InGaO3 in R3c, +3% (11-20) biaxial strain | PBE | ε⊥ (normal to the (11-20) plane) -2.320 %
CdV2O6 in Fm-3m, at 5 GPa | PBE (remark: doubtful: the gap is so narrow that the bands may be crossed or inverted) | calculated minimum direct band gap 0.059 eV
Bi2Se2ICl in Pmn21 | MACE-MPA-0+D3(BJ) (machine-learned potential) (remark: doubtful: it relaxed to a cell whose proportions differ from the given one's by over 8%) | incompressibility 22 GPa
L12 Pt3Fe | EAM (force field) (remark: not the ground state; without LO-TO splitting) | highest optical phonon frequency at Γ 203 cm⁻¹
HfZrTiSiO8 in P2, +1% biaxial strain in the (100) plane | LDA | calculated band-gap energy 2.64 eV
CaHfPd4P4 in C2/m | PBE | atomic volume 16.9 Å³/atom
tetragonal PbTiO3 in P4mm | PBEsol | formation energy per atom -2.42 eV/atom [experiment: formation enthalpy = -286.5 kcal/mol (distorted CaTiO3 type, 298 K)]
Cd4Sn3Pb in I-42m | PBEsol | volumetric mass density 8.167 g/cm3 | mean nearest-neighbour (NN) spacing 2.941 Å | length of lattice vector a 8.192 Å | lattice constant c 6.138 Å | mean distance between the cadmium site and the 6 closest atoms 3.065 Å